At the r²SCAN molecular dynamics level, one impact of a neutral 50 eV Ar atom on bare Cu(111) slab (incidence ⊥ surface, two top-layer Cu atoms 1.39 and 1.43 Å off the incident axis, slab T = 0 K, depth from the top host atom (+ below, − above)) (remark: one trajectory, not a mean) shows a nearest-neighbor distance dNN of the projectile at 0.8 fs of 3.97 Å, a nearest-neighbor distance dNN of the projectile at 5 fs of 3.37 Å, a nearest-neighbor distance dNN of the projectile at 9.2 fs of 2.80 Å, a nearest-neighbor distance dNN of the projectile at 13.4 fs of 2.26 Å, a nearest-neighbor distance dNN of the projectile at 17.8 fs of 1.80 Å and a nearest-neighbor distance dNN of the projectile at 22.7 fs of 1.55 Å.

At the r²SCAN with half a core hole level, an O atom (neighbours Ga at 1.86 Å (which has 4 O), Ga at 1.89 Å (4 O), Ga at 1.95 Å (3 O); 3.18 Å from the defect) at an O vacancy (charge 0; the missing O was bonded to 2 Ga and 1 Zn; nearest metals Zn at 1.6 Å, Ga at 1.7 Å, Ga at 2.4 Å, Ga at 3.1 Å and Ga at 3.2 Å) in a-GaZnO (Ga:Zn = 2:1) (broadening = 1 eV, energy calibrated to expt. ZnO peak) (remark: not checked against measurements; a learned potential made the glass) shows a cross section at the 1st of 2 maxima in the O K-edge NEXAFS spectrum of 1.47 Mb and an oxygen K-edge photoabsorption cross section at peak 2 of 2 of 0.43 Mb.

According to LAK on r²SCAN geometries, an O atom (neighbours In at 2.11 Å (which has 5 O), In at 2.16 Å (5 O), In at 2.19 Å (6 O), In at 2.31 Å (6 O); 2.42 Å from the defect) at an O vacancy (charge 0; the missing O was bonded to 4 In; nearest metals In at 2.0 Å, In at 2.0 Å, In at 2.5 Å, In at 2.6 Å and In at 3.3 Å) in a-InZnO (In:Zn = 2:1) (remark: such values missed their lab check; a learned potential made the glass; it may ionize in a larger cell; includes a lasting rearrangement of the glass; the sign means little, as η is near 1) has a ¹⁷O QCC (C_Q) of -2.40 MHz and an EFG asymmetry parameter η of 0.94.

According to LAK on r²SCAN geometries, a Zn atom (bonded to 4 O; 3.88 Å from the defect) at an O vacancy holding one H (charge -1; as H on metal; the missing O was bonded to 1 Ga and 3 Zn; nearest metals Zn at 1.8 Å, Zn at 1.9 Å, Ga at 2.3 Å, Zn at 2.4 Å and Zn at 3.3 Å) in a-GaZnO (Ga:Zn = 1:2) (remark: such values missed their lab check; a learned potential made the glass; metals trap two of the electrons, and in HSE06 such forms are almost never as stable as charge +1; includes a lasting rearrangement of the glass) has a ⁶⁷Zn C_Q of 9.7 MHz.

At the DFT (r2SCAN) level, an O atom (bonded to 3 Ga; 3.85 Å from the defect) at an O vacancy (charge 0; the missing O was bonded to 3 Ga; nearest metals Ga at 1.5 Å, Ga at 2.0 Å, Ga at 2.1 Å, In at 3.5 Å and Ga at 3.7 Å) in a-InGaO (In:Ga = 1:5) (remark: not checked against measurements; a learned potential made the glass; with the core hole its sign may differ) shows an initial-state O 1s core-level binding energy shift relative to the O average in the defect-free film of 0.44 eV and an initial-state contribution to the O 1s binding energy shift, referenced to the same atom with no defect present of -0.01 eV.

According to DFT (r2SCAN), Sb migration by the vacancy mechanism in V2N [P-31m] (on V's site, paired with a vacancy of V, rich limits set by the pure elements or spontaneous vacancies, ignoring other compounds) (remark: this method missed its lab check; diffusion in real samples may be far faster) has an activation energy of diffusion with equilibrium vacancies, V-rich of 4.74 eV and an activation energy of diffusion with equilibrium vacancies, N-rich of 3.10 eV.

At the transition-state theory on r²SCAN+rVV10 level, the etch step CH3F(g) → CH3 (on 1 Sb) + F (on 1 Ga) (CH3F breaking its C-F bond) on bare (110) surface of GaSb (1.58 nm² surface cell) (remark: not checked against measurements) shows a log₁₀ of the barrier-crossing rate (s⁻¹ per free site) from the gas phase at 25 °C and 1 Torr of -1.5, a log₁₀ of the barrier-crossing rate (s⁻¹ per free site) from the gas phase at 250 °C and 1 Torr of -0.1, a log₁₀ of the barrier-crossing rate (s⁻¹ per free site) from the gas phase at 600 °C and 1 Torr of 0.9, a log10 of the rate constant in s⁻¹ for reaction from the adsorbed state at 25 °C of 2.0, a log10 of the rate constant in s⁻¹ for reaction from the adsorbed state at 250 °C of 5.9 and a log10 of the rate constant in s⁻¹ for reaction from the adsorbed state at 600 °C of 8.0.

At the DFT (r2SCAN) level, a Zn atom (bonded to 5 O; 3.78 Å from the defect) at interstitial H (charge -1; as H on metal; nearest metals Zn at 1.7 Å, In at 1.9 Å, Zn at 2.6 Å, In at 3.2 Å and In at 3.3 Å) in amorphous In-Ga-Zn oxide (In:Ga:Zn = 5:1:3) (remark: such values missed their lab check; a learned potential made the glass; usually not the lowest form at this charge; includes a lasting rearrangement of the glass) shows a ⁶⁷Zn C_Q of -7.4 MHz and an EFG asymmetry parameter η of 0.62.

At the DFT (r2SCAN) level, the recoil ejection of H from the surface of HCl-modified (2.8 nm⁻²) reconstructed a-SiO2 surface with free OH (kick along the outward normal to the H atom and not to its ligands, which has 1 H-Cl bond to the surface or its ligands and lies 0.90 Å below the highest atom, 1.45 nm² cell at 0 K) (remark: not checked against measurements; a learned potential made the glass) shows a rigid dissociation energy for loss of neutral H (no atoms relaxed) of 4.66 eV.

At the ωB97M-V/SMD//B3LYP-D4 with no outer waters level, the aqueous conversion of [Au(C2H4NO2)2]⁺ (square planar, singlet, ligand bound by 2 amine N and 2 carboxyl O) to [Au(C2H4NO2)(C2H5NO2)(OH)]⁺ (square planar, singlet, ligand bound by 2 amine N and 1 carboxyl O, protonated at carboxyl O) (balanced by liquid water; ligand, in any protonation state: glycinate) (remark: not checked against measurements) shows a standard Gibbs energy change at 25 °C of 23.4 kJ/mol.

At the PBEsol on HSE06 geometries level, a chlorine–germanium defect pair (Cl_{O}–Ge_{Zr}) in baddeleyite (zirconia) (charge 0, spin 1/2, on the O site with 3 Zr at a mean 2.09 Å, about C1 symmetry, nucleus: O with 1 Ge at 1.99 Å and 2 Zr at 2.09 Å, 1.99 Å from the atom with the most spin) (remark: this charge is never the stable one) shows a ¹⁷O A_iso of -17.0 MHz, a ¹⁷O anisotropic hfi parameter (A∥ − a)/2 of -7.74 MHz, a ¹⁷O quadrupolar coupling constant CQ of -2.66 MHz and an atomic spin population (Voronoi partitioning) of 0.053 electrons.

At the PBEsol on r²SCAN geometries level, an extra Rh atom in amorphous CaMgSi2O6 (charge -1, Fermi level at mid-gap, mean over cells' lowest sites) (remark: not checked against measurements; a learned potential made the glass) shows a solution energy with bulk rhodium as the reference state of 3.57 eV and an insertion energy relative to an isolated Rh atom of -3.11 eV.

According to DFT (r2SCAN), an O atom (bonded to 2 In, 1 Ga and 1 Zn; 3.22 Å from the defect) at an O vacancy (charge +2; the missing O was bonded to 1 Ga and 3 Zn; nearest metals Zn at 1.7 Å, Zn at 2.4 Å, Ga at 2.4 Å, Zn at 3.0 Å and Ga at 3.3 Å) in amorphous In-Ga-Zn oxide (In:Ga:Zn = 1:1:2) (remark: not checked against measurements; a learned potential made the glass; includes a lasting rearrangement of the glass; without the cell's charged background, about 0.2 eV higher per unit of positive charge; with the core hole its sign may differ) has an initial-state O 1s core-level binding energy shift relative to the O average in the defect-free film of 0.28 eV and an initial-state contribution to the O 1s binding energy shift, referenced to the same atom with no defect present of 0.16 eV.

According to r²SCAN-D4/SMD//B3LYP-D4, the splitting of the Si–Cl bond in Si(SiH3)3–Cl (a cluster mimicking Si after halogen-based etching) on reaction with HF under aqueous conditions (with 3 extra explicit water molecules and 1 M etchant, via an associative route) (remark: this method missed its lab check) has a ΔG at 25 °C from the separated reactants to the first transition state (Si–F bond formation with hydrogen transfer) of 28.6 kJ/mol, a ΔGIM relative to the sum of the isolated reactants (adduct intermediate, T = 25 °C) of 16.2 kJ/mol and a Gibbs free energy of the product complex relative to the separated reactants at 25 °C of -2.8 kJ/mol.

According to r²SCAN + one-dimensional multiphonon theory with HSE06 coupling, F on O's site in hexagonal La2O3 [P-3m1] (on the O site with 6 La neighbours at a mean 2.73 Å, net spin 1 μB at charge 0 and 0 μB at charge -1, in a metastable form at charge -1) (remark: one charge would lose its carrier to a band; such values missed their lab check badly, and real capture can be far faster) has a direct multiphonon electron capture cross-section at 300 K, charge state 0 of 1.6e-16 cm².

According to optB86b-vdW, 5-layer WS2 with the layer registry AbA/BcB/CaC/BcB/CbC (stacking written from the bottom layer up, anion sites capitalized) (remark: not checked against measurements; this method probably binds layers somewhat too strongly) has a per-interface interlayer cohesive energy of 25.18 meV Å⁻².

At the hybrid DFT (HSE06) level, the complex formed by a phosphorus atom occupying a carbon lattice site and a vanadium atom occupying a silicon lattice site in 4H-silicon carbide (4H polytype, charge 0, spin 1, on the quasi-cubic site of C and the quasi-cubic site of Si, about C3v symmetry, nucleus: V with 4 C at 1.99 to 2.47 Å and 1 P at 2.28 Å, part of the defect and with the most spin) (remark: transition-metal guests' couplings missed their lab check; the orbital term is left out, and may be large) shows an isotropic ⁵¹V hyperfine coupling constant of -77.8 MHz and a ⁵¹V anisotropic hyperfine coupling constant b (A∥ = A_iso + 2b) of 41.1 MHz.

According to harmonic transition-state theory on rev-vdW-DF2, MoF6* → MoF5* + F* on Si-terminated tetragonal MoSi2(112) with 14.5 F/nm² preadsorbed (surface cell area 1.24 nm²) (remark: this method missed its lab check on clean surfaces' barriers; the layer has a lower arrangement that the search missed; the surface itself rearranges; counts from the reactant's rearranged layer; the top may be too high, as its layer is in a higher form than the reactant's; may include a further rebuilding of the surface; any barrier to entering the layer is left out; no saddle was found on the path) has a log10 γ (reaction probability per gas-phase collision with the surface, no blocking by the layer, 300 °C) of -0.5.

At the PBE0-D3(BJ)//ωB97X-D3(BJ) level, the gas-phase ligand-exchange reaction MoH2(O)Cl2 + SiH4 → MoH3(O)Cl + SiH3Cl (remark: not checked against measurements) shows a molar reaction enthalpy ΔrH at T = 298 K of 3.9 kJ/mol.

According to HSE06 ΔSCF, a Si atom (bonded to 1 N at 1.78 Å and 3 C at 1.91 to 1.94 Å; bonded to the added N; 1.3 Å into the 4H-SiC from the interface at the C face (000-1) of 4H-SiC) at a C dangling bond (backed by three Si) with N in place of the C (charge 0; 0.9 Å into the 4H-SiC from the interface at the C face (000-1) of 4H-SiC) in a stack of SiO2 on the polar faces of 4H-SiC (remark: atoms' shifts narrowly missed their lab check; one small model of the interface; the frozen core made Si's shifts 12% too large in test molecules) has an EB(Si 2p) − ⟨EB⟩(Si 2p inside defect-free 4H-SiC) of 0.78 eV.

According to HSE06-D3(BJ) on r²SCAN+rVV10 geometries, a bilayer of WSiGeN4 (N-Ge-N-W-N-Si-N from the bottom) on WSi2N4 in AbBcBbA CaAbAaC stacking (anion positions in capital letters, lowest plane first, strained to remove the lattice mismatch) (remark: not checked against measurements) has a ΔV (top vacuum − bottom vacuum) of 472.1 mV.

At the ωB97X-D3(BJ) level, the gas-phase ligand-exchange reaction SiH2I2 + AlI3 → SiHI3 + AlHI2 shows a change in entropy from reactants to products at 298 K and 1 bar of 3.7 J/(mol K) and a ZPE correction to ΔH_rxn of -3.8 kJ/mol.

At the r²SCAN+rVV10//rev-vdW-DF2 level, CC(O)O adsorbed on Pt(111) (remark: the same calculation in rev-vdW-DF2 missed its lab check) shows a formation energy E_f with respect to gaseous CH4, H2O and H2 of 4.20 eV.

According to DD-PBE0 on r²SCAN geometries, an extra W atom in amorphous Ta3N5 (charge +4, Fermi level at mid-gap, mean over cells' lowest sites) (remark: not checked against measurements; a learned potential made the glass; charge or spin leaves the guest in some cells; the glass settled further in some cells; an electronic state is unsure) has an insertion energy relative to an isolated W atom of -11.65 eV.